First-principles data

Within r²SCAN, a neutral Sn-on-La antisite defect (6-fold site) in La5Ga2Sn (I4/mcm, No. 140) (periodic cell with 32 atoms) is found to have an average DOS within approximately ±0.4 eV of the Fermi level of 0.822 states/eV per atom.

Within HSE06, a neutral V-on-Ti antisite in TiV2Sb (P42/mmc) (32-atom cell) is found to have an average DOS within approximately ±0.4 eV of the Fermi level of 0.743 states/eV per atom.

Substitutional Cu on the Hf site in dihafnium silicide (I4/mcm, No. 140) (6.25% Cu-doped) was studied in r²SCAN, where its average DOS within approximately ±0.4 eV of the Fermi level equals 0.542 states/eV per atom.

Fe5Al6 (Immm, No. 71) was studied in r²SCAN, where its average DOS within approximately ±0.4 eV of the Fermi level equals 0.655 states/eV per atom, its DOS spin polarization near EF equals -37.37 % and its largest local spin magnetic moment μ_spin equals 2.166 Bohr magnetons.

A neutral vacancy on the Re sublattice in CoRe2O8 (P-3, No. 147) (periodic cell with 33 atoms) was studied in LDA, where its average DOS within approximately ±0.4 eV of the Fermi level equals 0.302 states/eV per atom, its DOS spin polarization near EF equals -90.29 %, its total magnetic moment per cell equals 9.984 Bohr magnetons and its largest local spin magnetic moment μ_spin equals 2.590 Bohr magnetons.

Within v2-sregTM, a neutral Ar interstitial in CaGe2P2 (R-3m) (35-atom cell) is found to have an average DOS within approximately ±0.4 eV of the Fermi level of 0.131 states/eV per atom.

Within SCAN, Nb2Mo2O9N (Imma, No. 74) (distant pair) is found to have an average DOS within approximately ±0.4 eV of the Fermi level of 0.171 states/eV per atom.

Within PBEsol, substitutional Mo on the Ta site in TaZnAl2 (P4/mmm, No. 123) (1/8 substitution) is found to have an average DOS within approximately ±0.4 eV of the Fermi level of 0.469 states/eV per atom.